{"compound": "CdSrBa₂S₄", "space_group": "Cmmm", "method": "r²SCAN+rVV10", "remark": "doubtful: it includes the strain energy of another functional's geometry", "formation energy [eV/atom]": -1.9}
{"compound": "CuAuLa₂", "space_group": "P4/mmm", "method": "DFT (r2SCAN)", "lowest optical phonon at the zone centre (negative if imaginary) [cm⁻¹]": 60.04}
{"compound": "Al₃Li₂NiY₃", "space_group": "P6̄2m", "system": "at the lattice parameters of Y₃NiZn₂Al₃", "method": "r²SCAN+rVV10", "remark": "doubtful: a missing or small moment may come from starting with too little spin, or none", "density of states within about 0.2 eV of the Fermi level [states/eV per atom]": 0.871}
{"compound": "Na₂Cs₂SeTe", "space_group": "P4mm", "method": "MS-PBEl", "volume [Å³/atom]": 39}